Calculated properties

## hydroxylated monoclinic HfO2(-111), with 2.3 terminal OH and 2.3 bridging OH per nm², reaction O-H* + HfCp(NMe2)3 → O-Hf(NMe2)3* + CpH (HfCp(NMe2)3 = (cyclopentadienyl)tris(dimethylamido)hafnium), 1.31 nm² cell
HSE06-D3(BJ)//r²SCAN+rVV10 results
remark: not checked against measurements
reaction energy from the separated reactants to the separated products: -1.88 eV